hybrid DFT (HSE06) gives the complex formed by hydrogen at an interstitial site and an oxygen vacancy in m-HfO₂ (on the O site with 3 Hf neighbours at a mean 2.08 Å, net spin 0 μB at charge +3 and 1 μB at charge +2) (remark: one charge is never the lowest (negative U); the pair isn't bound at some charges; such values missed their lab check) a luminescence band width at 0 K for capture of an electron by the defect with charge +3 of 0.50 eV. DD-r2SCAN gives Bi on Si's site next to interstitial Si in diamond cubic Si (Fd-3m) (net spin 0 μB at charge +1 and 1 μB at charge 0, in a metastable form at charge +1) (remark: it has rearranged away from the named sites; such values missed their lab check) a luminescence band width at 0 K for capture of an electron by the defect with charge +1 of 0.05 eV and a luminescence band width at 0 K for capture of a hole by the defect with charge 0 of 0.05 eV. HISS predicts that the complex formed by a nitrogen vacancy and a substitutional carbon impurity at the silicon site in β-Si₃N₄ (on the N site with 3 Si neighbours at a mean 1.74 Å, net spin 1 μB at charge -2 and 0 μB at charge -3, in a metastable form at charge -3) (remark: the same atoms are lower as another defect; such values missed their lab check) has a luminescence band width at 0 K for capture of a hole by the defect with charge -3 of 0.58 eV. hybrid DFT (HSE06) predicts that Bi on Ga's site in beta-Ga2O3 (C2/m) (on the Ga site with 6 O neighbours at a mean 2.00 Å, net spin 1 μB at charge +1 and 0 μB at charge 0) (remark: such values missed their lab check) has a luminescence band width at 0 K for capture of an electron by the defect with charge +1 of 0.55 eV.